compound; symmetry; case; method; remark; E_f [eV]
MnNi2Zn; Fm-3m; neutral v_Zn, 32-atom supercell, referenced to the pure elements; r2SCAN+rVV10; -; 2.5
LaMnSi; P4/nmm; neutral La_Mn, 24-atom supercell, referenced to the pure elements; DFT-PBEsol; -; 2.7
GaS; C2/m; neutral Ga vacancy (site 1 of 3), 36-atom cell, S-rich; r2SCAN+D4; -; 1.9
Ti3Rh4Au; R-3m; neutral v_Au, 32-atom supercell, referenced to the pure elements; hybrid DFT (HSE06); doubtful: it includes the strain energy of another functional's geometry; 1.7
Mg2Cd3Se2Te3; Cm; neutral Li_i, 30-atom supercell, referenced to the pure elements; optB88-vdW; doubtful: it includes the strain energy of another functional's geometry; 0.1
CeRu2Ge2; I4/mmm; neutral Ce vacancy, 25-atom cell, from the pure elements; DFT-PBEsol; -; 4.7
Hf2TiVO8; Pmmm; neutral Va_O (next to 1 Hf and 2 Ti), 36-atom supercell, referenced to the pure elements; DFT (r2SCAN); doubtful; 4.5
Mg2HfPd9; P4/mmm; neutral v_Pd (site 2 of 4), 48-atom supercell, referenced to the pure elements; r2SCAN+SOC; doubtful: it includes the strain energy of another functional's geometry; 1.4
Hf6C5; R-3m; neutral v_Hf (site 3 of 3), 33-atom simulation cell, C-rich chemical potentials; DFT (r2SCAN); -; 3.2
LaCu3Ga4; P4/mmm; neutral Cu_Ga, 32-atom supercell, referenced to the pure elements; DFT (r2SCAN); -; 0.8
RuCuAl4; P4/mmm; neutral v_Cu, 24-atom supercell, referenced to the pure elements; MACE-MPA-0 (machine-learned potential); -; 1.1
YPt6Ga; P4/mmm; neutral v_Pt (next to 8 Pt and 4 Y), 32-atom supercell, referenced to the pure elements; DFT (r2SCAN); -; 1.5